{"compound": "tetragonal Y2Ni4InGe3", "space_group": "No. 115", "method": "r²SCAN", "reflectance (λ = 450 nm) [%]": 39, "reflectance (λ = 550 nm) [%]": 49, "reflectance (λ = 633 nm) [%]": 53, "reflectance (λ = 650 nm) [%]": 53}